Crystal	Symmetry	Method	Result
Cs2VI5	Fmm2	HSE06 hybrid DFT	computed Eg 1.95 eV
PdCu4Ge	#12	r2SCAN meta-GGA	⟨q_Bader⟩(Pd) -0.42 e; ⟨q_Bader⟩(Cu) 0.09 e; ⟨q_Bader⟩(Ge) 0.07 e
Y2AsO	#59	r2SCAN meta-GGA	position of the reflectivity dip 720 nm; reflectance at the dip 23 %
PdVS2	R-3m	r2SCAN meta-GGA	DOS at EF 0.39 per eV per atom
CrNi4Cu	#123	r2SCAN meta-GGA	Ni–Ni nearest-neighbor distance 2.45 Å; Cr–Cr nearest-neighbor distance 2.49 Å; Cu–Cu nearest-neighbor distance 2.49 Å
ordered AgBSe0.5S1.5	#5	r2SCAN meta-GGA	4d-projected electron count per Ag site in the occupied bands 9.9; occupied Ag 4d band centre relative to the VBM -3.38 eV; 2p-projected electron count per B site in the occupied bands 2.3; 4p-projected electron count per Se site in the occupied bands 4.4; occupied Se 4p band centre relative to the VBM -3.17 eV; 3p-projected electron count per S site in the occupied bands 4.4
La2NiPt3Ge4	#115	r2SCAN meta-GGA	5d-projected electron count per Pt site in the occupied bands 8.9; occupied Pt 5d band centre relative to EF -4.02 eV; 4s-projected electron count per Ge site in the occupied bands 1.4; occupied Ge 4s band centre relative to EF -9.11 eV; 4p-projected electron count per Ge site in the occupied bands 2.8; occupied Ge 4p band centre relative to EF -3.62 eV
NbV3C2As2	#156	r2SCAN meta-GGA	bulk modulus K 214 GPa
Cs2OsBr2Cl4	#139	HSE06 hybrid DFT	computed Eg 1.48 eV
sarcopside-type cobalt(II) phosphate	-	r²SCAN+U	Vzz(P) 2.38 ×10²¹ V/m²; EFG asymmetry parameter η at the P site 0.22
AgPdPtF6	#102	r2SCAN meta-GGA	volume 14.9 Å³ per atom
BaMgZnGa	#160	r2SCAN meta-GGA	DOS at EF 0.66 per eV per atom
Mg3MnH7	P63/mmc	r2SCAN meta-GGA	electron effective mass m* 1.30 m0
thortveitite-type cadmium pyrovanadate	-	r2SCAN meta-GGA	effective mass mn* for electrons 31° away from the a axis 1.2 m0; electron effective mass at 31° from c* 1.9 m0; conduction-band effective mass along b 3.0 m0
CsAlVO(PO4)2·H2O	#14	r²SCAN+U	computed smallest direct band-gap energy Eg,dir 2.63 eV
ScPd4Sn	#12	r2SCAN meta-GGA	volume 16.5 Å³ per atom